Calculated properties

* Ti$_2$WAl$_9$ [#123], neutral Al vacancy (V$_{Al}$) (site 4 of 4), 24-atom cell: PBEsol DOS within ~0.4 eV of E$_F$ 0.593 states/eV per atom
* θ-Al$_2$Cu [#140], neutral Cu vacancy (V$_{Cu}$), 24-atom cell: rSCAN DOS within ~0.4 eV of E$_F$ 0.345 states/eV per atom
* ZrMoW$_2$Te$_8$ [#6]: r2SCAN+SOC DOS within ~0.4 eV of E$_F$ 0.442 states/eV per atom
* beta-tin elemental silicon: PBE DOS within ~0.4 eV of E$_F$ 0.392 states/eV per atom
* SeS$_3$ [#229]: PBEsol DOS within ~0.4 eV of E$_F$ 0.476 states/eV per atom
* TaWMo2Se8 [Pmm2], neutral Se vacancy (next to 2 Mo and 1 Ta), 24-atom cell: GFN1-xTB (tight binding) DOS within ~0.4 eV of E$_F$ 0.225 states/eV per atom
* ordered Sn$_{0.125}$Si$_{0.375}$Ge$_{0.5}$ [#156], Si-site Mn (Mn$_{Si}$) (next to 3 Ge and 1 Si), 1 in 12: PBEsol DOS within ~0.4 eV of E$_F$ 0.153 states/eV per atom, DOS spin polarization near E$_F$ 22.98 %, net spin magnetisation per cell 3.487 Bohr magnetons, largest local magnetic moment (spin contribution) 3.335 Bohr magnetons
* GeSi2C2Sn [I-4m2]: PBEsol DOS within ~0.4 eV of E$_F$ 0.158 states/eV per atom
* ordered Zr$_{0.5}$Ti$_{0.5}$GeSi [#5], Si-site Al (Al$_{Si}$) (14-fold site), 1 in 12: PBEsol DOS within ~0.4 eV of E$_F$ 0.377 states/eV per atom
* Ge2RhVTe6, sheet: optB88-vdW (remark: doubtful) DOS within ~0.4 eV of E$_F$ 0.382 states/eV per atom, DOS spin polarization near E$_F$ 75.37 %
* δ-molybdenum mononitride [#186], N-site O (O$_{N}$) (site 2 of 2), 12.5% O: PBEsol DOS within ~0.4 eV of E$_F$ 0.387 states/eV per atom
* Cu$_2$FeGeS$_4$ [#121], neutral Fe on the Ge site (Fe$_{Ge}$), 32-atom cell: PBE (remark: not the ground state) DOS within ~0.4 eV of E$_F$ 0.490 states/eV per atom, DOS spin polarization near E$_F$ -32.03 %, net spin magnetisation per cell 19.06 Bohr magnetons, largest local magnetic moment (spin contribution) 2.993 Bohr magnetons